hexagonal AuBiO₂ (P6₃/mmc, No. 194)
functional: DFT (r2SCAN)
electron effective mass m*: 0.46 m0

orthorhombic GaAgCa₂F₈ (Cmmm, No. 65)
functional: DFT (r2SCAN)
electron effective mass m*: 0.62 m0

rhombohedral Zn₄CdSe₅ (R3m, No. 160)
functional: DFT (r2SCAN)
electron effective mass m*: 0.13 m0

monoclinic C₄H₆N₄O (P2₁/c, No. 14)
functional: r²SCAN+rVV10
electron effective mass m*: 6.60 m0

Li6Pd2O7 (P-1)
functional: DFT (r2SCAN)
electron effective mass m*: 3.70 m0

Sc(OH)2Cl (P21/m)
functional: r²SCAN+rVV10
electron effective mass m*: 2.80 m0

monoclinic MoLiCsBr₆ (C2, No. 5)
functional: r²SCAN+U+rVV10
electron effective mass m*: 12.00 m0

Mn3Al4Cr2O12 (C2/m)
functional: r²SCAN+U
electron effective mass m*: 3.20 m0

monoclinic cobalt diarsenide
functional: DFT (r2SCAN)
electron effective mass m*: 0.89 m0

BaZn2Sn2O7 (I4/mmm)
functional: DFT (r2SCAN)
electron effective mass m*: 0.27 m0

rhombohedral InDyBa₃S₆ (R3̄c, No. 167)
functional: r²SCAN+rVV10
electron effective mass m*: 0.71 m0

Mg2TeI2 (R-3m)
functional: r²SCAN+rVV10
electron effective mass m*: 0.38 m0

triclinic AlInCu₂SeS₃ (P1, No. 1)
functional: DFT (r2SCAN)
electron effective mass m*: 0.19 m0

monoclinic MoNaSbO₅ (P2₁/c, No. 14)
functional: DFT (r2SCAN)
electron effective mass m*: 4.80 m0

Li3Ca2RuO6 (C2/m)
functional: DFT (r2SCAN)
electron effective mass m*: 18.00 m0

cubic lithium zinc nitride (F4̄3m, No. 216)
functional: DFT (r2SCAN)
electron effective mass m*: 0.16 m0

tetragonal Mg₂KRb₂H₇ (I4/mmm, No. 139)
functional: DFT (r2SCAN)
electron effective mass m*: 0.83 m0

KCu2TeCl8 (P-1)
functional: r²SCAN+rVV10
electron effective mass m*: 6.70 m0

C12H10N4 (P21/c)
functional: r²SCAN+rVV10
electron effective mass m*: 13.00 m0

monoclinic VCrGdO₆ (Cc, No. 9)
functional: r²SCAN+U
electron effective mass m*: 8.30 m0

monoclinic N₂H₁₀P₂O₈ (P2₁/c, No. 14)
functional: r²SCAN+rVV10
electron effective mass m*: 0.73 m0

orthorhombic MnCeCsO₃ (Cmcm, No. 63)
functional: r²SCAN+U
electron effective mass m*: 0.44 m0

triclinic AlGaCdTeS₃ (P1, No. 1)
functional: r²SCAN+rVV10
electron effective mass m*: 0.26 m0

cubic CoThSb (F4̄3m, No. 216)
functional: DFT (r2SCAN)
electron effective mass m*: 0.63 m0

orthorhombic Mn₂CaPN (Cmcm, No. 63)
functional: DFT (r2SCAN)
electron effective mass m*: 1.10 m0

orthorhombic AlAgLa₂S₅ (Cmc2₁, No. 36)
functional: DFT (r2SCAN)
electron effective mass m*: 1.10 m0

orthorhombic barium metastannate (Pnma, No. 62)
functional: DFT (r2SCAN)
electron effective mass m*: 0.45 m0
lab value: BaSnO3 (Pm-3m): electron mass 0.35 m_e (film, 9e+19 carriers per cm³, La-doped, heteroepitaxial on SrTiO3, IR spectroscopy)

tetragonal VCa₂O₄ (I4̄2d, No. 122)
functional: r²SCAN+U
electron effective mass m*: 4.30 m0

orthorhombic HfRb₂O₃ (Cmcm, No. 63)
functional: DFT (r2SCAN)
electron effective mass m*: 0.45 m0

tetragonal Pa₂Rb₂O₅F₂ (I4/mmm, No. 139)
functional: DFT (r2SCAN)
electron effective mass m*: 15.00 m0

Sr2YGaTe5 (Cmc21)
functional: r²SCAN+rVV10
electron effective mass m*: 0.26 m0

orthorhombic ZrAg₂Cs₂Te₄ (C222, No. 21)
functional: r²SCAN+rVV10
electron effective mass m*: 0.63 m0